When GeTi2SnO8 (space group R3m) is calculated with rigid-ion Morse (force field), the maximum phonon frequency at Γ (simulation cell) is 1013 cm-1.
We ran SevenNet-l3i5+D3(BJ) (machine-learned potential) on cubic ordered Al₀.₇₅Ga₀.₂₅N (space group P4̄3m, no. 215) and found that its maximum phonon frequency at Γ (simulation cell) is 731.0 cm-1 and its energy of mixing ΔE_mix (reference states: GaN and AlN, both in space group F4̄3m) is -1.623 meV/atom.
When cubic ordered GaSb₀.₂₅As₀.₇₅ (space group P4̄3m, no. 215) is calculated with MACE-MPA-0 (machine-learned potential), the maximum phonon frequency at Γ (simulation cell) is 235.2 cm-1 and the energy of mixing ΔE_mix (reference states: GaAs and GaSb, both in space group F4̄3m) is 21.42 meV/atom.
We ran DFT (PBEsol) on a sheet of Ga6Te3SeS2 and found that its maximum phonon frequency at Γ (simulation cell) is 311.8 cm-1.
We ran SevenNet-l3i5+D3(BJ) (machine-learned potential) on Hg4Mg5ZnS4Te6 (space group Pm) and found that its maximum phonon frequency at Γ (simulation cell) is 298.5 cm-1 and its energy of mixing ΔE_mix (reference states: Hg₂Zn₃S₂Te₃ and Hg₂Mg₃S₂Te₃, both in space group Cm) is -8.099 meV/atom.
When rhombohedral Zn₂TiSnO₆ (space group R3, no. 146) is calculated with DFT (PBEsol), the maximum phonon frequency at Γ (simulation cell) is 712.1 cm-1 and the energy of mixing ΔE_mix (reference states: ZnTiO₃ and ZnSnO₃, both in space group R3c) is 13.51 meV/atom.
We ran DFT (LDA) on Sn3PbS4 (space group Pm-3m) and found that its maximum phonon frequency at Γ (simulation cell) is 148.0 cm-1.
When rhombohedral MgGeTi₂O₆ (space group R3, no. 146) is calculated with MACE-MPA-0 (machine-learned potential), the maximum phonon frequency at Γ (simulation cell) is 717.4 cm-1.
We ran DFT (PBEsol) on monoclinic ordered Sn₂.₅Ge₀.₅N₄ (space group Pm, no. 6) and found that its maximum phonon frequency at Γ (simulation cell) is 808.1 cm-1.
We ran DFT (LDA) on cubic ordered In₀.₇₅Ga₀.₂₅Sb (space group P4̄3m, no. 215) and found that its maximum phonon frequency at Γ (simulation cell) is 198.1 cm-1 and its energy of mixing ΔE_mix (reference states: InSb and GaSb, both in space group F4̄3m) is 10.34 meV/atom.
We ran PET-OMat-S (machine-learned potential) on rock-salt CaTe (space group Fm-3m) and found that its maximum phonon frequency at Γ (simulation cell) is 160.1 cm-1.
When InGa3Sb3As (space group Amm2) is calculated with DFT (PBE), the maximum phonon frequency at Γ (simulation cell) is 217.2 cm-1 and the energy of mixing ΔE_mix (reference states: InGa₃Sb₄ and InGa₃As₄, both in space group Amm2) is 0.304 meV/atom.